Computed values

α-AlF<sub>3</sub>(01-12), 5c site, reaction Al* + F* + SiI4(g) → AlI* + SiFI3(g) at a top Al atom (originally bonded to 5 F), 1.92 nm² supercell by r²SCAN+rVV10 (remark: not checked against measurements; a state may be metastable) → energy of reaction for ligand uptake 0.48 eV
(100) crystal plane of beta-phase ZrF<sub>4</sub>, as a surface, reaction Zr* + pyridine(g) → Zr(py)* (py = pyridine) at a top Zr atom (originally bonded to 6 F), 1.54 nm² supercell by RPBE//r²SCAN+rVV10 (remark: not checked against measurements) → energy of reaction for ligand uptake -0.45 eV
F-covered monoclinic HfO<sub>2</sub>(-111), 18.3 F atoms/nm², reaction Hf(NH2)2* + F* + NH3(g) → Hf(NH2)3* + HF(g) at a top Hf atom (originally bonded to already come out onto the surface, 6.3 Å from its site, and has 6 F), rebuilt surface structure, A<sub>cell</sub> = 1.31 nm² by RPBE//r²SCAN+rVV10 (remark: not checked against measurements; the surface has many rebuilt forms, and lower ones may exist; the surface is metastable, as it has a lower form) → energy of reaction for ligand uptake 0.87 eV
(100) crystal plane of beta-phase ZrF<sub>4</sub>, as a surface, reaction Zr(C2H5)* + F* + C2H6(g) → Zr(C2H5)2* + HF(g) at a top Zr atom (originally bonded to 6 F), 1.54 nm² supercell by ωB97M-V//r²SCAN+rVV10 (remark: not checked against measurements) → energy of reaction for ligand uptake 2.71 eV
HfF4(100), reaction Hf* + F* + Sn(acac)2(g) → Hf(acac)* + SnF(acac)(g) at a top Hf atom (originally bonded to 6 F), 1.52 nm² cell by HSE06-D3(BJ)//r²SCAN+rVV10 (remark: not checked against measurements) → energy of reaction for ligand uptake -1.46 eV
fluorinated β-Ga<sub>2</sub>O<sub>3</sub>(010) with 11.6×10¹⁴ F/cm², reaction Ga(SCH3)* + F* + CH3SH(g) → Ga(SCH3)2* + HF(g) at a top Ga atom (originally bonded to 3 F and 2 O), 1.37 nm² supercell by r²SCAN+rVV10 (remark: not checked against measurements; a state may be metastable; the surface is metastable, as it has a lower form) → energy of reaction for ligand uptake -0.12 eV
fluorine-passivated α-Al<sub>2</sub>O<sub>3</sub>(0001) with 15.3 fluorine atoms per nm², reaction Al* + F* + H(Me2amd)(g) → Al(Me2amd)* + HF(g) (Me2amd = N,N'-dimethylacetamidinate) at a top Al atom (originally bonded to 3 O and 3 F), 1.37 nm² supercell by rev-vdW-DF2//r²SCAN+rVV10 (remark: not checked against measurements) → energy of reaction for ligand uptake 1.89 eV
fluorinated monoclinic HfO2(-111), with 18.3 F per nm², reaction Hf(C2H5)* + F* + Zn(C2H5)2(g) → Hf(C2H5)2* + ZnF(C2H5)(g) at a top Hf atom (originally bonded to already come out onto the surface, 6.3 Å from its site, and has 6 F), in a rebuilt form of the surface, 1.31 nm² cell by ωB97M-V//r²SCAN+rVV10 (remark: not checked against measurements; the surface has many rebuilt forms, and lower ones may exist; the surface is metastable, as it has a lower form) → energy of reaction for ligand uptake 1.15 eV
GaF<sub>3</sub>(01-12) with an extra GaF<sub>3</sub> formula unit, reaction Ga* + F* + CH4(g) → Ga(CH3)* + HF(g) at the added Ga atom (originally bonded to 6 F), 2.01 nm² supercell by ωB97M-V//r²SCAN+rVV10 (remark: not checked against measurements) → energy of reaction for ligand uptake 0.45 eV
(01-12) facet of InF<sub>3</sub>, reaction In* + F* + SiCl4(g) → InCl* + SiFCl3(g) at a top In atom (originally bonded to 6 F), 1.17 nm² supercell by RPBE//r²SCAN+rVV10 (remark: not checked against measurements) → energy of reaction for ligand uptake -0.68 eV
AlOF (amorphous), reaction Al(acac)2* + F* + Sn(acac)2(g) → Al(acac)3* + SnF(acac)(g) at a top Al atom (originally bonded to 4 F and 2 O), rebuilt surface structure, A<sub>cell</sub> = 1.39 nm² by rev-vdW-DF2//r²SCAN+rVV10 (remark: not checked against measurements; a state may be metastable; crowded by its periodic images; one site of one small amorphous model) → energy of reaction for ligand uptake 1.23 eV
(110) facet of ZnF<sub>2</sub>, reaction Zn(acac)* + F* + Hacac(g) → Zn(acac)2* + HF(g) at a top Zn atom (originally bonded to 5 F), 1.65 nm² supercell by HSE06-D3(BJ)//r²SCAN+rVV10 (remark: not checked against measurements; a state may be metastable; crowded by its periodic images) → energy of reaction for ligand uptake 0.58 eV